Simulation summary

We ran LAK on r²SCAN geometries on an O atom (bonded to 1 Ga and 3 Zn; to 1 Ga and 2 Zn without the defect; 2.44 Å from the defect) at an O vacancy holding one H (charge +1; as H on metal; the missing O was bonded to 2 Ga and 1 Zn; nearest metals Zn at 2.0 Å, Ga at 2.5 Å, Ga at 3.3 Å, In at 3.6 Å and In at 3.7 Å) in low-density a-InGaZnO4 model with ρ = 4.75 g·cm⁻³ (remark: such values missed their lab check; a learned potential made the glass; includes a lasting rearrangement of the glass) and found that its ¹⁷O NMR quadrupolar coupling parameter C_Q is 2.99 MHz.